Calculated properties

CdGeAs2(101) (I-42d)/MoSe2(0001) (P6_3/mmc) by r²SCAN+rVV10 → W_sep 0.233 J m-2, smallest cross-interface atomic separation 3.14 Å, dipole potential step across the interface 0.00116 eV
TmTl(110) (Pm-3m)/Ni3P(110) (I-4) by r²SCAN+rVV10 → W_sep 2.69 J m-2, smallest cross-interface atomic separation 2.48 Å, contact potential difference -1.01 eV
VP(10-10) (P6_3/mmc)/Bi2Te3(0001) (R-3m) by r²SCAN+rVV10 (remark: this method failed a lab check: work of separation) → W_sep 0.461 J m-2
Ag(110) (Fm-3m)/Sr2PdO3(001) (Immm) by r²SCAN+rVV10 (remark: this method failed a lab check: work of separation) → W_sep 1.09 J m-2
P4mm BaTiO3(100) on P63/mmc InSe(0001) by r²SCAN+rVV10 with HSE06 band edges → VBO (BaTiO3 − InSe) -1.55 eV, CBO (BaTiO3 − InSe) 0.617 eV
SiO2(001) (P4_12_12)/NdBO3(101) (Pnma) by r²SCAN+rVV10 → W_sep 2.07 J m-2, smallest cross-interface atomic separation 1.69 Å, dipole potential step across the interface 4.60 eV
Si0.53125Ge0.46875/Si0.46875Ge0.40625Sn0.125 heterostructure on Ge(001) by HSE06 + SOC → CBO (Si0.46875Ge0.40625Sn0.125 − Si0.53125Ge0.46875) 0.242 eV, VBO (Si0.53125Ge0.46875 − Si0.46875Ge0.40625Sn0.125) -0.0978 eV, calculated band gap of Si0.53125Ge0.46875 0.646 eV, calculated band gap of Si0.46875Ge0.40625Sn0.125 0.790 eV
Fm-3m AgCl(100) on P42/mnm GeO2(100) by r²SCAN+rVV10 with HSE06 band edges → VBO (AgCl − GeO2) 3.02 eV, CBO (AgCl − GeO2) 1.63 eV